DFT results

At the r²SCAN level, Ag₂Zn(SCN)₄ (space group C2/c) shows a mean Ag Bader volume of 23.5 Å3, a mean Zn Bader volume of 11.2 Å3, a mean C Bader volume of 11.0 Å3, a mean N Bader volume of 20.4 Å3 and a mean S Bader volume of 26.5 Å3.
According to r²SCAN+U, Fr₂CeAgI₆ (space group Fm-3m) has a ⟨q_Bader⟩(Fr) of 0.87 e, a ⟨q_Bader⟩(Ag) of 0.45 e, a ⟨q_Bader⟩(Ce) of 1.83 e and a ⟨q_Bader⟩(I) of -0.67 e.
At the r²SCAN level, Hf2Rh5Pt (space group Pbam) shows a Hf 5d electron count per atom (filled states) of 2.9, an occupied Hf 5d band center relative to the Fermi level of -3.01 eV, a Rh 4d electron count per atom (filled states) of 8.2, an occupied Rh 4d band center relative to the Fermi level of -2.63 eV, a Pt 5d electron count per atom (filled states) of 8.8 and an occupied Pt 5d band center relative to the Fermi level of -3.80 eV.
At the r²SCAN+U level, NiMnF₆ (space group R-3) shows a Ni 3d electron count per atom (filled states) of 8.1, an occupied Ni 3d band center relative to the valence band maximum of -1.48 eV, a Mn 3d electron count per atom (filled states) of 4.6, an occupied Mn 3d band center relative to the valence band maximum of -4.04 eV, a F 2p electron count per atom (filled states) of 5.6 and an occupied F 2p band center relative to the valence band maximum of -2.79 eV.